At the r2SCAN+rVV10 level, the sodium barium lanthanum chloride NaBaLaCl₆ (space group P-31c) shows a valence-band hole effective mass within the ab plane of 19 mₑ and a hole mass parallel to the c-axis of 3.9 mₑ. According to r2SCAN+rVV10, C₆H₈N₂O₆ (space group P-1) has an effective hole mass at 22 degrees from the direction perpendicular to the a–c plane of 16 mₑ and a hole mass 19° off [1−11] of 23 mₑ. At the r²SCAN level, Na₂Ra₂UO₂S₄ (space group P-1) shows a hole mass 8° off [1−10] of 2.3 mₑ, a hole mass 14° off [10−1] of 3.8 mₑ and a hole mass 7° off [111] of 10 mₑ. At the r2SCAN+rVV10 level, Cs₂CaI₃Br (space group Immm) shows a hole effective mass along b of 2.5 mₑ, a hole mass parallel to the c-axis of 2.7 mₑ and a hole effective mass along [100] of 12 mₑ. At the r²SCAN level, the calcium bismuth tantalum oxide CaBi₂Ta₂O₉ (space group C2/m) shows a hole effective mass along b of 2.3 mₑ, a hole effective mass at 3° from the a axis of 2.3 mₑ and a mh* (3° from c*) of 10 mₑ. According to r2SCAN+rVV10, C5H9NO3S (space group P-1) has a mh* normal to the ac plane of 8.2 mₑ, a hole effective mass at 19° from the a axis of 9.3 mₑ and a mh* (19° from c*) of 20 mₑ. At the r2SCAN+rVV10 level, HoI₂Cl (space group C2/m) shows a hole mass 4° off [101] of 0.59 mₑ, a hole effective mass along b of 2.0 mₑ and a hole mass 5° off [10−1] of 2.0 mₑ. At the r2SCAN+rVV10 level, BiAsTeSe₂ (space group R3m) shows a valence-band hole effective mass within the ab plane of 0.32 mₑ and a hole mass parallel to the c-axis of 0.33 mₑ.